| formula | symmetry | case | functional | remark | result |
|---|---|---|---|---|---|
| La2FeAlO6 | I4/m | +1.5% biaxial strain in the (110) plane | PBE | doubtful: the cells may be in different spin or electronic states, so their differences needn't come from the stated change | highest spin moment of any atom 3.972 μ_B; ΔE vs. the undeformed cell -49.96 meV per atom; mean in-plane stress (negative in compression) 1.616 GPa |
| Na2FeO3 | Cmc21 | (001) biaxial strain, ε = +0.5% | LDA+U | - | highest spin moment of any atom 3.205 μ_B; ΔE vs. the undeformed cell 0.230 meV per atom; mean in-plane stress (negative in compression) 0.561 GPa |
| Pb2CuTeO6 | I4/m | (001) biaxial strain, ε = +2% | PBE+U | - | highest spin moment of any atom 0.731 μ_B |
| MgVPCl | P4/mmm | - | revPBE | - | highest spin moment of any atom 2.524 μ_B |